DFT results

At the SevenNet-l3i5 (machine-learned potential) level, Al₆Ta₃Hf₃C₁₀ (P-3m1) (remark: without LO-TO splitting) shows a highest optical phonon frequency at Γ of 830 cm⁻¹. At the MACE-MPA-0 (machine-learned potential) level, YRh2Si2 (I4/mmm) (at 4 GPa) (remark: without LO-TO splitting) shows a highest optical phonon frequency at Γ of 444 cm⁻¹. According to PET-MAD-S 1.6+D3(BJ) (machine-learned potential), LiNbO3-type lithium tantalate (biaxially strained by +1.5% in the (0001) plane) (remark: without LO-TO splitting) has a highest optical phonon frequency at Γ of 908 cm⁻¹. According to SevenNet-l3i5 (machine-learned potential), NbGaRb₈O₈ (C2/m) (remark: without LO-TO splitting) has a highest optical phonon frequency at Γ of 721 cm⁻¹. At the rigid-ion Morse (force field) level, Ti₂CaSrO₆ (I-42m) (remark: without LO-TO splitting) shows a highest optical phonon frequency at Γ of 881 cm⁻¹. According to PBEsol, ordered Mo₀.₅W₀.₅O₃ (P4/mmm) (remark: without LO-TO splitting) has a highest optical phonon frequency at Γ of 993 cm⁻¹. According to PET-OMat-S (machine-learned potential), CuAu-type InMg (biaxially strained by +1% in the (110) plane) (remark: doubtful: it relaxed to a cell whose proportions differ from the given one's by over 8%; without LO-TO splitting) has a highest optical phonon frequency at Γ of 182 cm⁻¹. At the PBE level, a sheet of BiAs3Se2Te4 (remark: without LO-TO splitting) shows a highest optical phonon frequency at Γ of 202 cm⁻¹.